Simulation summary

* chromous oxide (P4₂/mmc, #131), +1.6% equibiaxial strain in (001), other strain components zero: CHGNet 0.3.0 (machine-learned potential) strain energy 2.498 meV per atom, mean in-plane stress σ∥ (positive = tensile) 1.911 GPa
* yttrium sesquioxide (R3̄c, #167), (0001)-plane biaxial strain: -1.5%: PET-OMAD-S (machine-learned potential) strain energy 6.875 meV per atom, mean in-plane stress σ∥ (positive = tensile) -4.825 GPa
* KLaTiO₄ (P4/nmm, #129), (001)-plane biaxial strain: +0.8%: SevenNet-0 (machine-learned potential) strain energy 0.842 meV per atom, mean in-plane stress σ∥ (positive = tensile) 1.146 GPa
* GeSi2O6 (C222), +2% uniaxial strain along [100]: PET-OMat-S+D3(BJ) (machine-learned potential) strain energy 2.113 meV per atom, uniaxial stress σ (positive in tension) 2.351 GPa
* AuCu₂ (P3̄m1, #164), -3% uniaxial deformation along [0001]: MS2 (remark: doubtful) strain energy 7.329 meV per atom
* cubic rubidium silicofluoride, +0.5% uniaxial deformation along [001]: PBE strain energy 0.003 meV per atom, uniaxial stress σ (positive in tension) 0.099 GPa
* Cr₃Ru₃P₂ (Pm, #6), (010)-plane biaxial strain: +2%: PET-MAD-S 1.6 (machine-learned potential) strain energy 14.12 meV per atom, mean in-plane stress σ∥ (positive = tensile) 8.829 GPa
* Na₃Li₂F₅ (R3̄m, #166), uniaxial ε_[0001] = +4.5%, ε⊥ = 0: PBEsol strain energy 6.195 meV per atom, uniaxial stress σ (positive in tension) 4.786 GPa
* Ga₂BAs₃ (Imm2, #44), (010)-plane biaxial strain: -1%: MACE-MPA-0 (machine-learned potential) strain energy 1.741 meV per atom, mean in-plane stress σ∥ (positive = tensile) -1.389 GPa
* Li₂MgMn₃O₈ (R3̄m, #166), -2.4% uniaxial deformation along [0001]: PET-OMat-S (machine-learned potential) strain energy 3.123 meV per atom, uniaxial stress σ (positive in tension) -4.050 GPa
* Cd₅HgS₃Se₃ (Cm, #8), (001)-plane biaxial strain: +3%: Stillinger-Weber (force field) strain energy 15.38 meV per atom, mean in-plane stress σ∥ (positive = tensile) 3.016 GPa
* CdZnO₂ (Pmc2₁, #26), +3% uniaxial deformation along [001]: LDA strain energy 3.675 meV per atom, uniaxial stress σ (positive in tension) 3.109 GPa
* Nb₃Sb (Pm3̄n, #223), (001)-plane biaxial strain: -0.8%: PBEsol strain energy 3.007 meV per atom, mean in-plane stress σ∥ (positive = tensile) -3.021 GPa
* CoNi₃Si₂ (Pmc2₁, #26), [100], [010] shear strain component = +3%: SevenNet-0 (machine-learned potential) strain energy 1.543 meV per atom, shearing stress (τ) 1.537 GPa
* Ga₂B₃P₅ (Imm2, #44), +2.4% uniaxial deformation along [001]: PBEsol strain energy 5.304 meV per atom, uniaxial stress σ (positive in tension) 4.917 GPa
* SiGe₃C₄ (P4̄3m, #215), +2% uniaxial deformation along [001]: GFN1-xTB (tight binding) strain energy 3.280 meV per atom, uniaxial stress σ (positive in tension) 4.394 GPa